First-principles data

Ta₃Cr [P4/mmm, tetragonal] by GGA-PBEsol → elastic modulus C13 168.8 GPa, elastic modulus C33 311.8 GPa, elastic modulus C44 56.44 GPa, ν (Hill average) 0.373, longitudinal sound velocity vl (polycrystalline) 4.398 km/s, transverse elastic wave velocity in the polycrystal 1.981 km/s
HfV₂C₂ [R3̄m, rhombohedral] by HSEsol → V/N 11.2 Å^3/atom